Calculated properties

Calculations on randomly placed Ta atoms on Sc sites in Al₃Sc (scandium trialuminide) (Pm-3m) (23% of Sc sites, equivalent to 5.8 per 100 total lattice sites, no thermal vibrations, isotropic average) with LDA + Kubo-Greenwood on PBEsol geometries yield a residual electrical resistivity of 24.4 μΩ-cm and a residual electrical resistivity normalized by defect concentration of 4.2 μΩ cm per % of sites.
Calculations on randomly placed Nb atoms on W sites in W (wolfram) (Im-3m) (c = 25.0/100 per lattice site, no phonons, direction-averaged) with r2SCAN + Kubo-Greenwood on PBEsol geometries (remark: spin-orbit coupling, which is left out, would probably raise it) yield a residual electrical resistivity of 5.8 μΩ-cm and a residual electrical resistivity normalized by defect concentration of 0.23 μΩ cm per % of sites.
With PBEsol + Kubo-Greenwood, we obtain for amorphous Co35Mo65 (melt-quenched, begun with parallel moments, atoms at rest, two spin channels in parallel) (remark: this method missed its lab check on glasses; spin mixing could raise it; a learned potential made the glass) a ρ0 of 103 μΩ-cm.
Calculations on antisite disorder in Zr4Al3 (P6/mmm) (long-range order parameter 0.01, where 1 is ordered and 0 random, atoms at rest, averaged over directions) with r2SCAN + Kubo-Greenwood on PBEsol geometries (remark: not checked against measurements; the lattice partly rebuilt itself on relaxing; a cell changed shape, which a film might not allow) yield a residual electrical resistivity of 185 μΩ-cm.
Calculations on randomly placed Co atoms on Ni sites in NiSi₂ (nickel disilicide) (Fm-3m) (36% of Ni sites, equivalent to 12.1 per 100 total lattice sites, no thermal vibrations, isotropic average) with PBEsol + Kubo-Greenwood (remark: the extrapolation to zero broadening is over 20% unsure; the cells have too few levels near the Fermi level for a sure extrapolation; unreliable and perhaps mostly an artifact, as the method gives even the perfect crystal a sizable resistivity; functionals differ widely on it) yield a residual electrical resistivity of 3.8 μΩ-cm and a residual electrical resistivity normalized by defect concentration of 0.31 μΩ cm per % of sites.
Calculations on randomly placed Rh atoms on Co sites in CoSi₂ (cobalt disilicide) (Fm-3m) (36% of Co sites, equivalent to 12.1 per 100 total lattice sites, no thermal vibrations, isotropic average) with LDA + Kubo-Greenwood on PBEsol geometries yield a residual electrical resistivity of 36.4 μΩ-cm and a residual electrical resistivity normalized by defect concentration of 3.0 μΩ cm per % of sites.
Calculations on randomly placed V atoms on Ir sites in Ir (iridium) (Fm-3m) (c = 12.0/100 per lattice site, no phonons, direction-averaged) with r2SCAN + Kubo-Greenwood on PBEsol geometries (remark: spin-orbit coupling, which is left out, would probably raise it) yield a residual electrical resistivity of 29.9 μΩ-cm and a residual electrical resistivity normalized by defect concentration of 2.5 μΩ cm per % of sites.
With PBEsol + Kubo-Greenwood, we obtain for randomly placed Ti atoms on Al sites in RhAl (rhodium aluminide) (Pm-3m) (24% of Al sites, equivalent to 11.8 per 100 total lattice sites, no thermal vibrations, isotropic average) a residual electrical resistivity of 94.9 μΩ-cm and a residual electrical resistivity normalized by defect concentration of 8.0 μΩ cm per % of sites.
With PBEsol + Kubo-Greenwood, we obtain for randomly placed Zr vacancies in AlZr₃ (Pm-3m) (8% of Zr sites, equivalent to 5.8 per 100 total lattice sites, no thermal vibrations, isotropic average) a residual electrical resistivity of 119 μΩ-cm and a residual electrical resistivity normalized by defect concentration of 21 μΩ cm per % of sites.
Calculations on randomly placed Ta atoms on Al sites in RuAl (Pm-3m) (11.8 per 100 lattice sites, or 24% of the Al sites, atoms at rest, averaged over directions) with r2SCAN + Kubo-Greenwood on PBEsol geometries yield a residual electrical resistivity of 60.5 μΩ-cm and a residual electrical resistivity normalized by defect concentration of 5.1 μΩ cm per % of sites.
With r2SCAN + Kubo-Greenwood on PBEsol geometries, we obtain for antisite disorder in Al₂Ti (Cmmm) (order parameter η = -0.01 (η = 1 ordered, η = 0 random), parallel initial spins, ions fixed, isotropic average, Mott two-current model (channel conductivities added)) (remark: not checked against measurements; spin mixing could raise it; this functional tends to overestimate metals' moments; relaxed without spin) a residual electrical resistivity of 153 μΩ-cm.
Calculations on randomly placed Ge atoms on Al sites in Al (aluminium) (Fm-3m) (c = 5.8/100 per lattice site, no phonons, direction-averaged) with PBEsol + Kubo-Greenwood yield a residual electrical resistivity of 3.7 μΩ-cm and a residual electrical resistivity normalized by defect concentration of 0.64 μΩ cm per % of sites.
Calculations on randomly placed Sb atoms on Ta sites in Ta (elemental tantalum) (Im-3m) (c = 12.0/100 per lattice site, no phonons, direction-averaged) with PBEsol + Kubo-Greenwood yield a residual electrical resistivity of 83.6 μΩ-cm and a residual electrical resistivity normalized by defect concentration of 7.0 μΩ cm per % of sites.
Calculations on randomly placed Sb atoms on Ru sites in Ru (P63/mmc) (12.0 per 100 lattice sites, atoms at rest, averaged over directions) with PBEsol + Kubo-Greenwood yield a residual electrical resistivity of 92.1 μΩ-cm and a residual electrical resistivity normalized by defect concentration of 7.7 μΩ cm per % of sites.
Calculations on randomly placed Ta atoms on Ti sites in TiN (Fm-3m) (2.9 per 100 lattice sites, or 6% of the Ti sites, atoms at rest, averaged over directions) with PBEsol + Kubo-Greenwood (remark: the extrapolation to zero broadening is over 20% unsure; spin-orbit coupling, which is left out, could raise it) yield a residual electrical resistivity of 1.4 μΩ-cm and a residual electrical resistivity normalized by defect concentration of 0.49 μΩ cm per % of sites.
Calculations on Ru₃₆Al₅₄O₁₀ (amorphous) (melt-and-quench structure, atoms held fixed) with PBEsol + Kubo-Greenwood (remark: the same calculation in r2SCAN missed its lab check on glasses; the true value may be far higher, owing to localization; its elements have begun to separate, so it may depend on the cell's size; a learned potential made the glass) yield a ρ0 of 318 μΩ-cm.
With LDA + Kubo-Greenwood on PBEsol geometries, we obtain for randomly placed Ag atoms on Cu sites in Cu (copper) (Fm-3m) (c = 25.0/100 per lattice site, no phonons, direction-averaged) a residual electrical resistivity of 1.5 μΩ-cm and a residual electrical resistivity normalized by defect concentration of 0.060 μΩ cm per % of sites.
With PBEsol + Kubo-Greenwood, we obtain for randomly placed C atoms on Si sites in ZrSi₂ (zirconium disilicide) (Cmcm) (9% of Si sites, equivalent to 5.9 per 100 total lattice sites, no thermal vibrations, isotropic average) a residual electrical resistivity of 98.1 μΩ-cm and a residual electrical resistivity normalized by defect concentration of 17 μΩ cm per % of sites.
Calculations on randomly placed Pd atoms on Cu sites in CuAl2 (I4/mcm) (2.9 per 100 lattice sites, or 9% of the Cu sites, atoms at rest, averaged over directions) with LDA + Kubo-Greenwood on PBEsol geometries (remark: the extrapolation to zero broadening is over 20% unsure; may be somewhat high, as the method gives the perfect crystal a resistivity too) yield a residual electrical resistivity of 3.6 μΩ-cm and a residual electrical resistivity normalized by defect concentration of 1.3 μΩ cm per % of sites.
Calculations on randomly placed F atoms on Rh sites in Rh (elemental rhodium) (Fm-3m) (c = 2.9/100 per lattice site, no phonons, direction-averaged) with r2SCAN + Kubo-Greenwood on PBEsol geometries (remark: many defects may have changed form on relaxing) yield a residual electrical resistivity of 10.7 μΩ-cm and a residual electrical resistivity normalized by defect concentration of 3.7 μΩ cm per % of sites.
Calculations on randomly placed Si atoms on La sites in LaSi₂ (lanthanum disilicide) (I4₁/amd) (19% of La sites, equivalent to 6.2 per 100 total lattice sites, no thermal vibrations, isotropic average) with PBEsol + Kubo-Greenwood (remark: many defects may have changed form on relaxing; not fully relaxed) yield a residual electrical resistivity of 63.3 μΩ-cm and a residual electrical resistivity normalized by defect concentration of 10 μΩ cm per % of sites.
Calculations on randomly placed Cl atoms on Si sites in NiSi (Pnma) (6.2 per 100 lattice sites, or 12% of the Si sites, atoms at rest, averaged over directions) with LDA + Kubo-Greenwood on PBEsol geometries yield a residual electrical resistivity of 134 μΩ-cm and a residual electrical resistivity normalized by defect concentration of 21 μΩ cm per % of sites.
With PBEsol + Kubo-Greenwood, we obtain for randomly placed Cu atoms on Ta sites in TaC (tantalum(IV) carbide) (Fm-3m) (24% of Ta sites, equivalent to 12.0 per 100 total lattice sites, no thermal vibrations, isotropic average) (remark: not fully relaxed) a residual electrical resistivity of 132 μΩ-cm and a residual electrical resistivity normalized by defect concentration of 11 μΩ cm per % of sites.
Calculations on randomly placed Ga atoms on Mo sites in Mo (molybdenum) (Im-3m) (c = 3.0/100 per lattice site, no phonons, direction-averaged) with r2SCAN + Kubo-Greenwood on PBEsol geometries yield a residual electrical resistivity of 20.0 μΩ-cm and a residual electrical resistivity normalized by defect concentration of 6.7 μΩ cm per % of sites.
With LDA + Kubo-Greenwood on PBEsol geometries, we obtain for antisite disorder in Al₃Ni₂ (P-3m1) (long-range order parameter S = 0.50, with 1 fully ordered and 0 fully disordered, static lattice, directionally averaged) (remark: not checked against measurements; the lattice partly rebuilt itself on relaxing; not fully relaxed) a residual electrical resistivity of 79.9 μΩ-cm.
With PBEsol + Kubo-Greenwood, we obtain for randomly placed Ti atoms on Al sites in Al₃Ti (titanium trialuminide) (I4/mmm) (D022 (TiAl3-type), site fraction 12.0 per 100, equal to 16% of Al sites, ferromagnetic initial guess, no lattice vibrations, isotropic average, both spin channels conducting in parallel) (remark: spin mixing could raise it; from only two cells; relaxed without spin) a residual electrical resistivity of 176 μΩ-cm and a residual electrical resistivity normalized by defect concentration of 15 μΩ cm per % of sites.
Calculations on randomly placed Pt atoms on Ti sites in TiSi₂ (titanium disilicide) (Fddd) (9% of Ti sites, equivalent to 2.9 per 100 total lattice sites, no thermal vibrations, isotropic average) with LDA + Kubo-Greenwood on PBEsol geometries yield a residual electrical resistivity of 125 μΩ-cm and a residual electrical resistivity normalized by defect concentration of 44 μΩ cm per % of sites.